We ran r2SCAN molecular dynamics on a recoiling Ga atom in GaInAs2 (CuAu-ordered ZB, knock-on atom with 4 As neighbours, 144-atom box at 0 K, near-[001] recoil (≈3° off), 55° off the nearest bond, undeflected path passing 1.9 Å from the As atom 4.6 Å ahead, single 14.3 eV recoil run) and found that its number of vacant As sites left is 0.00, its number of vacant Ga sites left is 1, its number of vacant In sites left is 0.00, its number of atoms left out of place (interstitial, shifted or on another element's site) is 1, its number of atoms that took a like atom's site is 1 and its final distance of the struck atom from its site is 5.7 Å.